Calculated properties

SnSi2P3 (P1)
functional: HSE06
remark: doubtful: it includes the strain energy of another functional's geometry
energy of mixing from SnP and SiP in the R3m structure: 21.27 meV/atom